First-principles data

Formula & Symmetry & Functional & Result \\
\hline
NiB₄O₇ & Ama2, No. 40 & Boltzmann equation in r²SCAN+U & share of the lattice thermal conductivity that is tunnelling between modes at 300 K by the Boltzmann equation in r2SCAN+U 2.53 %; mean width of the phonons, as a share of their frequency, at 300 K by the Boltzmann equation in r2SCAN+U 0.72 % \\
ScBiTe₃ & Pnma, No. 62 & r²SCAN+rVV10 & volume 33 Å³/atom \\